First-principles data

Sc₃Zr₂Co₂ (C2/m), (001) slab, 14.9 Å film; HSE06; density of states within about 0.2 eV of the Fermi level 0.986 states/eV per atom
C₃N (Cmmm), neutral nitrogen vacancy, 32-atom cell; PBEsol+SOC (remark: doubtful: differences from other cells or methods may come from unequal k-meshes, smearings or other settings); largest spin moment on one atom 1.922 μB
ordered Cd₀.₅Hg₁.₅GeTe₄ (C2); AM05; hole mass (harmonic mean over directions) 0.198 m_e
PdSe (palladium(II) selenide) (P6₃/mmc); r²SCAN; lattice constant a 3.835 Å; lattice constant c 5.782 Å; density 8.360 g/cm³; mean distance to the nearest neighbour 2.644 Å; mean distance from Pd to its 8 nearest neighbours 2.706 Å [experiment: PdSe (P42/m): density = 7.8 g/cm³]
LiAg₂SbS₄ (I-4), neutral silver vacancy (site 2 of 2), 32-atom cell, from the pure elements; HSE06 (remark: doubtful: it includes the strain energy of another functional's geometry); formation energy 2.0 eV
TaPt₂S₂Se₄ (Cm), 2D sheet, 1 layer; rVV10 (remark: doubtful); work function 4.9 eV
BaNbP2O8 (C2/m), Cl substituting for O (site 2 of 3), 1 in 24; r²SCAN; substitution energy 3.9 eV
ZrNbO4F (P2221), N substituting for O (next to 1 Nb), 1 in 16; PBEsol; theoretical widest gap near the Fermi level 1.737 eV; theoretical gap between filled and empty levels 0.467 eV
Sr2Ca2Au (C2/m), Ba substituting for Sr, 1 in 12; HSE06 (remark: doubtful: the cells may differ in a second way, such as a distortion that only some of them made, so their differences needn't come from the stated change); substitution energy 0.0 eV
GeSSe (Pmm2), sheet, 3 layers; rVV10; density of states within about 0.2 eV of the Fermi level 0.123 states/eV per atom
BaCoSi₂ (Pmmn), (100) slab, 5.8 Å film; HSE06; theoretical band gap 0.0 eV
Pd (Fm-3m), Re substituting for Pd, 3.7% Re; PBEsol; density of states within about 0.4 eV of the Fermi level 1.492 states/eV per atom
BNbO₄ (F-43m), (110) slab, 5.4 Å film; HISS+SOC; ionization potential 6.6 eV
PtPdSe4 (C2/m), sheet, 2 layers; rVV10; cleavage energy 0.7 J/m2
TaWMoP₃ (R3), titanium atom occupying a tantalum lattice site, 1 in 4; HSE06; substitution energy -0.7 eV
WMn₂ (Fd-3m), iron atom occupying a manganese lattice site, 1 in 16; HSEsol; density of states within about 0.4 eV of the Fermi level 0.750 states/eV per atom
ordered SrTe₀.₇₅Se₁.₂₅ (P1); HSE06 (remark: doubtful: it includes the strain energy of another functional's geometry); energy of mixing from SrSe2 and SrTe2 in the C2/c structure 17.81 meV/atom
Fe₅Ir₆Ga (C2/m); PET-OMat-S (machine-learned potential) (remark: not the ground state); shear modulus (Hill average) 160.1 GPa; Young's modulus (Hill average) 412.6 GPa; highest zone-centre vibration of the computed cell 282.2 cm⁻¹; Poisson's ratio (Hill average) 0.289; longitudinal speed of sound in a polycrystal 5.753 km/s; transverse speed of sound in a polycrystal 3.134 km/s
BeCdHgS₃ (P3m1), (11-20) slab, 3.9 Å film; HSE06; surface energy 0.1 J/m2
Mg₄Pt₅Al (P4/mmm), neutral magnesium antisite on the aluminum site, 40-atom cell; HSE06; density of states within about 0.4 eV of the Fermi level 0.199 states/eV per atom
YGe (I4₁/amd), (001) slab, 16.0 Å film; LDA; theoretical band gap 0.0 eV [experiment: bulk YGe (Cmcm): band gap = 0 eV (metallic, no gap)]
TaAgPt₃ (Cm); PBEsol; bulk modulus 245 GPa
Sr2SbBr, (001) film, about 10 Å thick ({100} on the underlying cubic axes), with Bi for the outermost Sb; HSE06; electron affinity 2.6 eV
Sr₂Zr₂Sb₂OF₂ (I4/mmm); PBEsol; formation energy -2.3 eV/atom